Computed values

| Crystal | Symmetry | System | Theory | Remark | Marcus activation energy for electron capture by the defect in charge state -2 [eV] |
|---|---|---|---|---|---|
| monoclinic HfO₂ | #14 | substitutional Ni on the Hf site (Ni_Hf), net magnetization 2 μB (q = -2), 1 μB (q = -3) | DFT-HSE06 | the carrier changes its orbital on the way; one vibration describes it poorly; from an extrapolated curve; such barriers missed their lab check, and real ones can be far lower | 0.24 |